Computed values

CaSi2/Ge(111) contact | r2SCAN with HSE06 band edges | barrier height ΦBn: 0.558 eV | barrier height ΦBp: 0.0945 eV
Fd-3m LaPt2(111) on R-3c Al2O3(0001) | r2SCAN+rVV10 with HSE06 band edges (remark: this method failed a lab check: a barrier's change between two metals on one substrate) | barrier height ΦBn: 3.03 eV | barrier height ΦBp: 5.17 eV
rhombohedral Al2O3(01-12)/GeSe(100) interface | r2SCAN+rVV10 with HSE06 band edges | valence band offset Ev(Al2O3) − Ev(GeSe): -3.41 eV | conduction band offset Ec(Al2O3) − Ec(GeSe): 3.46 eV
SrTiO3(100) covered by SrZn2P2(10-11) | r2SCAN+rVV10 | separation work: 1.21 J/m2 | closest atomic contact across the interface: 2.32 Å | interfacial dipole: -0.226 eV